DFT results

According to GFN1-xTB (tight binding), SbGa3P2As2 (P3m1) (at 4 GPa) (remark: without LO-TO splitting) has a highest zone-center phonon of 361 cm-1.
According to GGA-PBEsol, TiGeN₂O (Cc) has a formation energy of -1.21 eV/atom.